Computed values

formula; symmetry; case; functional; result
Mg₅Cd; Amm2; on the lattice of Mg5In; HSEsol; average DOS within approximately ±0.2 eV of the Fermi level 0.300 states/eV per atom
Pt₅Zn₃; Cmmm; +1% uniaxial strain along [001]; DFT (PBEsol); "average DOS within approximately ±0.2 eV of the Fermi level 0.534 states/eV per atom; total energy per atom referenced to zero strain 0.523 meV atom⁻¹; uniaxial stress (tension positive) 1.404 GPa"